- (001)-oriented polar orthorhombic Hf0.5Zr0.5O2 film (space group Pca2_1) between two short-circuited RuAl(110) electrodes, 8 cation planes thick, ordered alloy, CsCl-type RuAl strained to fit the film, abrupt single-domain model, polarization counted from cubic fluorite, with 1 O removed for each outermost cation at its top interface, polarized away from the top interface, planes counted from the interface that the polarization points away from: r2SCAN+rVV10 (remark: not checked against measurements) layer-resolved out-of-plane cation–anion polar shift (cation layer 2) 0.28 Å, layer-resolved out-of-plane cation–anion polar shift (cation layer 3) 0.30 Å, layer-resolved out-of-plane cation–anion polar shift (cation layer 4) 0.30 Å, layer-resolved out-of-plane cation–anion polar shift (cation layer 5) 0.30 Å, layer-resolved out-of-plane cation–anion polar shift (cation layer 6) 0.31 Å, layer-resolved out-of-plane cation–anion polar shift (cation layer 7) 0.31 Å
- a shorted capacitor of polar (Pca21) Hf0.5Zr0.5O2 (001) between O-ended RuO2(100) electrodes, 8 cation planes thick, ordered alloy, rutile RuO2 strained to fit the film, abrupt single-domain model, polarization counted from cubic fluorite, with 1/2 N added for each outermost cation at its top interface, polarized toward the top interface, planes counted from the interface that the polarization points away from: r2SCAN+rVV10 (remark: not checked against measurements) layer-resolved out-of-plane cation–anion polar shift (cation layer 2) 0.26 Å, layer-resolved out-of-plane cation–anion polar shift (cation layer 3) 0.28 Å, layer-resolved out-of-plane cation–anion polar shift (cation layer 4) 0.28 Å, layer-resolved out-of-plane cation–anion polar shift (cation layer 5) 0.29 Å, layer-resolved out-of-plane cation–anion polar shift (cation layer 6) 0.29 Å, layer-resolved out-of-plane cation–anion polar shift (cation layer 7) 0.26 Å
- a shorted capacitor of polar (Pca21) HfO2 (001) between IrAl(110) electrodes, 8 cation planes thick, CsCl-type IrAl strained to fit the film, abrupt single-domain model, polarization counted from cubic fluorite, polarized from bottom to top, with one O moved from the film's outermost layer into the electrode at the top interface, one per 79 Å², neutral cell, planes counted from the interface that the polarization points away from: r2SCAN+rVV10 (remark: not checked against measurements) layer-resolved out-of-plane cation–anion polar shift (cation layer 2) 0.27 Å, layer-resolved out-of-plane cation–anion polar shift (cation layer 3) 0.29 Å, layer-resolved out-of-plane cation–anion polar shift (cation layer 4) 0.29 Å, layer-resolved out-of-plane cation–anion polar shift (cation layer 5) 0.30 Å, layer-resolved out-of-plane cation–anion polar shift (cation layer 6) 0.30 Å, layer-resolved out-of-plane cation–anion polar shift (cation layer 7) 0.31 Å
- short-circuited CoSi2/o-Hf0.5Zr0.5O2/CoSi2 heterostructure (polar Pca2_1 phase, Si-terminated electrodes, all layers (001)-oriented), 8 cation planes thick, ordered alloy, fluorite-type CoSi2 strained to fit the film, abrupt single-domain model, polarization counted from cubic fluorite, with 1/2 N added for each outermost cation at its top interface, polarized toward the top interface, planes counted from the interface that the polarization points away from: r2SCAN+rVV10 (remark: not checked against measurements; the electrode is strained by up to 5.1%) layer-resolved out-of-plane cation–anion polar shift (cation layer 2) 0.27 Å, layer-resolved out-of-plane cation–anion polar shift (cation layer 3) 0.27 Å, layer-resolved out-of-plane cation–anion polar shift (cation layer 4) 0.27 Å, layer-resolved out-of-plane cation–anion polar shift (cation layer 5) 0.27 Å, layer-resolved out-of-plane cation–anion polar shift (cation layer 6) 0.27 Å, layer-resolved out-of-plane cation–anion polar shift (cation layer 7) 0.26 Å
- (001)-oriented polar orthorhombic Hf0.5Zr0.5O2 film (space group Pca2_1) between two short-circuited TaC(110) electrodes, 8 cation planes thick, ordered alloy, rock-salt TaC strained to fit the film, abrupt single-domain model, polarization counted from cubic fluorite, planes counted from the interface that the polarization points away from: r2SCAN+rVV10 (remark: not checked against measurements) layer-resolved out-of-plane cation–anion polar shift (cation layer 2) 0.18 Å, layer-resolved out-of-plane cation–anion polar shift (cation layer 3) 0.23 Å, layer-resolved out-of-plane cation–anion polar shift (cation layer 4) 0.23 Å, layer-resolved out-of-plane cation–anion polar shift (cation layer 5) 0.23 Å, layer-resolved out-of-plane cation–anion polar shift (cation layer 6) 0.22 Å, layer-resolved out-of-plane cation–anion polar shift (cation layer 7) 0.18 Å